{"formula": "BaPbMgO2Br2", "sg": "No. 8", "xc": "r2SCAN+rVV10", "computed smallest direct gap [eV]": 3.192}
{"formula": "MgAg2SiS4", "sg": "No. 121", "xc": "GGA-PBEsol", "volume [Å³ per atom]": 21.1}
{"formula": "Sr2AuCu", "sg": "Amm2", "xc": "PET-MAD-S 1.6 (machine-learned potential)", "remark": "without LO-TO splitting", "highest zone-center phonon [cm⁻¹]": 134}
{"formula": "Mg4PdTl", "sg": "No. 97", "xc": "PET-OMat-S (machine-learned potential)", "volume [Å³ per atom]": 21.5}
{"formula": "SrCd2AgZn", "sg": "No. 42", "xc": "MACE-MPA-0 (machine-learned potential)", "volume [Å³ per atom]": 24.9}
{"formula": "Mo4GeSi7", "sg": "Pmm2", "xc": "SevenNet-l3i5 (machine-learned potential)", "remark": "without LO-TO splitting", "highest zone-center phonon [cm⁻¹]": 454}
{"formula": "antiperovskite Li3OI", "xc": "OFR2", "electron effective mass [electron masses]": 0.34}
{"formula": "NaScSe2", "sg": "P-3m1", "xc": "GGA-PBEsol", "remark": "without LO-TO splitting", "highest zone-center phonon [cm⁻¹]": 300}
{"formula": "SnPtS3Se", "sg": "Cm", "case": "+3% uniaxial strain along [001]", "xc": "DD-PBE0", "computed band gap [eV]": 1.00}
{"formula": "TaIrCu2", "sg": "No. 139", "xc": "GGA-PBEsol", "density of states within about 0.2 eV of the Fermi level [states/eV per atom]": 0.505, "mean Fermi velocity [10⁵ m/s]": 4.577, "shear modulus (Hill average) [GPa]": 83.56, "Young's modulus (Hill average) [GPa]": 224.4, "elastic constant C11 [GPa]": 336.6, "elastic constant C12 [GPa]": 247.5}
{"formula": "MgMoBr6", "sg": "No. 148", "xc": "GGA-PBEsol", "elastic Debye temperature [K]": 215.2}
{"formula": "Ba3Au2Zn2As4", "sg": "No. 164", "case": "+3% uniaxial strain along [1-100]", "xc": "SevenNet-l3i5 (machine-learned potential)", "lowest optical phonon at the zone centre (negative if imaginary) [cm⁻¹]": 27.50}